formula, symmetry, theory, result
CeCoCl6, P-1, r2SCAN+U+rVV10, electron density of states mass 34 m_e; effective density of conduction states at 300 K 5e+21 per cm³; distance to the next conduction band of its spin 0.05 eV; hole mass 4.3 m_e; hole mass within layers 3.5 m_e; hole density of states mass 8.7 m_e
silver metavanadate, "P2₁/m, monoclinic", DFT (r2SCAN), electron density of states mass 1.7 m_e; effective density of conduction states at 300 K 5.4e+19 per cm³; distance to the next conduction band 0.58 eV; hole mass 2.8 m_e; hole density of states mass 3.6 m_e; effective density of valence states at 300 K 1.7e+20 per cm³
N₃NbTh, "Cmcm, orthorhombic", DFT (r2SCAN), electron density of states mass 0.96 m_e; effective density of conduction states at 300 K 2.3e+19 per cm³; distance to the next conduction band 0.49 eV; hole mass 0.88 m_e; hole density of states mass 2.3 m_e; effective density of valence states at 300 K 9e+19 per cm³
AuO₂RbTl₂, "Pnnm, orthorhombic", r2SCAN+rVV10, electron density of states mass 0.68 m_e; effective density of conduction states at 300 K 1.4e+19 per cm³; distance to the next conduction band 0.48 eV; hole mass 2.2 m_e; hole density of states mass 3.6 m_e; effective density of valence states at 300 K 1.7e+20 per cm³
lithium osmate, "R3̄c, rhombohedral", DFT (r2SCAN), electron density of states mass 1.8 m_e; effective density of conduction states at 300 K 5.9e+19 per cm³; distance to the next conduction band of its spin 0.48 eV; hole mass 1.0 m_e; hole density of states mass 4.1 m_e; effective density of valence states at 300 K 2.1e+20 per cm³
LuMn₂O₅, "Pbam, orthorhombic", r2SCAN+U, electron density of states mass 4.4 m_e; effective density of conduction states at 300 K 2.3e+20 per cm³; distance to the next conduction band of its spin 0.00 eV; hole mass 7.1 m_e; hole density of states mass 7.1 m_e; effective density of valence states at 300 K 4.7e+20 per cm³
Br₅Cs₂LiSr, "Cmc2₁, orthorhombic", r2SCAN+rVV10, electron density of states mass 0.42 m_e; effective density of conduction states at 300 K 6.9e+18 per cm³; distance to the next conduction band 0.10 eV; hole mass 8.0 m_e; hole density of states mass 6.8 m_e; effective density of valence states at 300 K 4.4e+20 per cm³
C₁₃H₁₃NO₃S, "P2₁, monoclinic", r2SCAN+rVV10, electron density of states mass 11 m_e; effective density of conduction states at 300 K 9.2e+20 per cm³; distance to the next conduction band 0.00 eV; hole mass 13 m_e; hole density of states mass 8.1 m_e; effective density of valence states at 300 K 5.8e+20 per cm³
F₆NiRu, "R3̄, rhombohedral", r2SCAN+U, electron density of states mass 17 m_e; effective density of conduction states at 300 K 1.7e+21 per cm³; distance to the next conduction band of its spin 0.01 eV; hole mass 15 m_e; hole density of states mass 13 m_e; effective density of valence states at 300 K 1.2e+21 per cm³
AgSTeY, "R3̄m, rhombohedral", r2SCAN+rVV10, electron density of states mass 2.2 m_e; effective density of conduction states at 300 K 8.2e+19 per cm³; distance to the next conduction band 0.51 eV; hole mass 1.0 m_e; hole density of states mass 2.7 m_e; effective density of valence states at 300 K 1.1e+20 per cm³
Br₈Rb₃SrTl₃, "R3̄m, rhombohedral", r2SCAN+rVV10, electron density of states mass 0.58 m_e; effective density of conduction states at 300 K 1.1e+19 per cm³; distance to the next conduction band 0.35 eV; hole mass 2.0 m_e; hole density of states mass 5.1 m_e; effective density of valence states at 300 K 2.9e+20 per cm³
F₁₂Fr₂KV₃, "R3̄, rhombohedral", r2SCAN+U, electron density of states mass 26 m_e; effective density of conduction states at 300 K 3.2e+21 per cm³; distance to the next conduction band of its spin 0.00 eV; distance to the conduction bottom of the other spin 1.22 eV; hole density of states mass 32 m_e; effective density of valence states at 300 K 4.4e+21 per cm³
C₂H₈Cl₅Hg₂N, "P2₁/c, monoclinic", r2SCAN+rVV10, electron density of states mass 0.76 m_e; effective density of conduction states at 300 K 1.7e+19 per cm³; distance to the next conduction band 0.29 eV; hole mass 3.0 m_e; hole density of states mass 3.8 m_e; effective density of valence states at 300 K 1.8e+20 per cm³
Ac₂Ba₂Mn₄O₁₁, "Cmmm, orthorhombic", r2SCAN+U, electron density of states mass 1.4 m_e; effective density of conduction states at 300 K 4.2e+19 per cm³; distance to the next conduction band of its spin 0.24 eV; hole mass 0.79 m_e; hole density of states mass 4.9 m_e; effective density of valence states at 300 K 2.7e+20 per cm³
AuCuSSe₃, "P2₁/m, monoclinic", DFT (r2SCAN), electron density of states mass 0.79 m_e; effective density of conduction states at 300 K 1.8e+19 per cm³; distance to the next conduction band 0.78 eV; hole mass 0.53 m_e; hole density of states mass 0.72 m_e; effective density of valence states at 300 K 1.5e+19 per cm³
AlNbO4, P2/c, DFT (r2SCAN), electron density of states mass 2.8 m_e; effective density of conduction states at 300 K 1.2e+20 per cm³; distance to the next conduction band 0.00 eV; hole mass 2.2 m_e; hole density of states mass 5.9 m_e; effective density of valence states at 300 K 3.6e+20 per cm³
BCsGaHO₉P₂, "P2₁/c, monoclinic", DFT (r2SCAN), electron density of states mass 0.54 m_e; effective density of conduction states at 300 K 9.9e+18 per cm³; distance to the next conduction band 1.13 eV; hole mass 11 m_e; hole density of states mass 12 m_e; effective density of valence states at 300 K 1.1e+21 per cm³
F₆Na₂RbSb, "R3, rhombohedral", DFT (r2SCAN), electron density of states mass 1.0 m_e; effective density of conduction states at 300 K 2.6e+19 per cm³; distance to the next conduction band 0.95 eV; hole mass 8.9 m_e; hole density of states mass 21 m_e; effective density of valence states at 300 K 2.4e+21 per cm³
Sr3Fe2O8, R-3m, r2SCAN+U, electron density of states mass 6.4 m_e; effective density of conduction states at 300 K 4.1e+20 per cm³; distance to the next conduction band of its spin 0.52 eV; hole mass 3.1 m_e; hole density of states mass 9.1 m_e; effective density of valence states at 300 K 6.9e+20 per cm³
CaSe₃Sn, "R3̄, rhombohedral", r2SCAN+rVV10, electron density of states mass 0.20 m_e; effective density of conduction states at 300 K 2.2e+18 per cm³; distance to the next conduction band 0.81 eV; hole mass 1.0 m_e; hole density of states mass 4.6 m_e; effective density of valence states at 300 K 2.5e+20 per cm³
lithium tantalate, "P4mm, tetragonal", DFT (r2SCAN), electron density of states mass 1.3 m_e; effective density of conduction states at 300 K 3.6e+19 per cm³; distance to the next conduction band 1.41 eV; hole mass 1.7 m_e; hole density of states mass 8.3 m_e; effective density of valence states at 300 K 6e+20 per cm³
LaSbSrTe, "R3m, rhombohedral", r2SCAN+rVV10, electron density of states mass 0.90 m_e; effective density of conduction states at 300 K 2.2e+19 per cm³; distance to the next conduction band 1.50 eV; hole mass 0.61 m_e; hole density of states mass 0.92 m_e; effective density of valence states at 300 K 2.2e+19 per cm³
RbLaIn2Br6, R3, r2SCAN+rVV10, electron density of states mass 21 m_e; effective density of conduction states at 300 K 2.3e+21 per cm³; distance to the next conduction band 0.05 eV; hole mass 3.3 m_e; hole density of states mass 3.7 m_e; effective density of valence states at 300 K 1.8e+20 per cm³
Ba2V3F10, C2/m, r2SCAN+U, electron density of states mass 0.54 m_e; effective density of conduction states at 300 K 9.9e+18 per cm³; distance to the next conduction band of its spin 0.41 eV; hole density of states mass 26 m_e; effective density of valence states at 300 K 3.3e+21 per cm³; distance to the next valence band of its spin 0.07 eV